First-principles data

the reaction Co(iPr-dad)* → Co(CH3CH(CH3)NCHCNCH(CH3)CH3)* + H* on Co/Si-terminated CoSi(100) (iPr-dad: 1,4-diisopropyl-1,4-diazabutadiene) was studied in optB88-vdW//rev-vdW-DF2 (remark: the same calculation in rev-vdW-DF2 missed its lab check; the program warned about an electronic state), where its activation barrier from the adsorbed reactant equals 0.73 eV.
Within optB88-vdW//rev-vdW-DF2, *PFO → *PF + *O over Rh(211) (remark: the same calculation in rev-vdW-DF2 missed its lab check; the barrier may be too low, as DFT didn't follow the whole path) is found to have an activation barrier from the adsorbed reactant of 0.82 eV.
the reaction N2* → 2 N* on Si-terminated C54-TiSi2(111) was studied in optB88-vdW//rev-vdW-DF2 (remark: the same calculation in rev-vdW-DF2 missed its lab check), where its activation barrier from the adsorbed reactant equals 0.76 eV and its energy of the transition state relative to the gas-phase reactant equals 0.40 eV.
CH3NCH(a) → CH2NCH(a) + H(a) on the Si-terminated (111) face of CoSi2 was studied in optB88-vdW//rev-vdW-DF2 (remark: the same calculation in rev-vdW-DF2 missed its lab check), where its activation barrier from the adsorbed reactant equals 1.34 eV.
Within r2SCAN+rVV10//rev-vdW-DF2, the reaction Ti(N(CH3)2)* → Ti(CH3NCH2)* + H* on Al-terminated Al3Ti(110) (remark: the same calculation in rev-vdW-DF2 missed its lab check; the program warned about an electronic state; the barrier may be too low, as DFT didn't follow the whole path) is found to have an activation barrier from the adsorbed reactant of 0.81 eV.
the reaction BC* → B* + C* on Al-terminated θ-CuAl2(001) was studied in rev-vdW-DF2 (remark: this method missed its lab check; the saddle has no imaginary mode on a rigid slab; the barrier may be too low, as DFT didn't follow the whole path), where its activation barrier from the adsorbed reactant equals 1.80 eV.
Within RPBE//rev-vdW-DF2, formation of cyclo[CH2CH2CHCHCH]* and H* from cyclo[CH2CH2CH2CHCH]* on the Ru(10-11) facet is found to have an activation barrier from the adsorbed reactant of 0.45 eV and an energy of the transition state relative to the gas-phase reactant of -0.05 eV.
Within rev-vdW-DF2, *CH3C(C)N → *CH3CC + *N over Mo(321) (remark: this method missed its lab check) is found to have an activation barrier from the adsorbed reactant of 0.82 eV.